At the r2SCAN level, a (10-12)-oriented surface of BFeRe2 (space group No. 194) shows a surface energy σ of 3.1 J/m².
At the r2SCAN+rVV10 level, a (010)-oriented surface of BHO2 (space group No. 19) shows a surface energy σ of 0.5 J/m².
At the r2SCAN level, the (0001) surface of LiMgCr6GaC3 (space group P312) shows a surface energy σ of 1.2 J/m².
According to r2SCAN+rVV10, a (103)-oriented surface of Cd2STe (space group No. 122) has a surface energy σ of 0.6 J/m².
At the r2SCAN+rVV10 level, a (21-30)-oriented surface of InPa2S6 (space group No. 147) shows a surface energy σ of 0.7 J/m².
At the r2SCAN level, a (104)-oriented surface of CoMnPaSi2 (space group No. 129) shows a surface energy σ of 1.9 J/m².
At the r2SCAN+rVV10 level, a (103)-oriented surface of As4B2CdZn (space group No. 121) shows a surface energy σ of 0.9 J/m².
According to r2SCAN, the (101) surface of NaGaH4 (space group I41/a) has a surface energy σ of 0.2 J/m².
According to r2SCAN+rVV10, a (010)-oriented surface of bobierrite (Mg3(PO4)2·8H2O) has a surface energy σ of 0.3 J/m².
According to r2SCAN, a (01-12)-oriented surface of C3N6Sc2 (space group No. 167) has a surface energy σ of 0.6 J/m².
At the r2SCAN level, a (105)-oriented surface of Fe9Si (space group No. 123) shows a surface energy σ of 2.4 J/m².
At the r2SCAN level, the (100) surface of RaTl2GePo4 (space group P-421c) shows a surface energy σ of 0.2 J/m².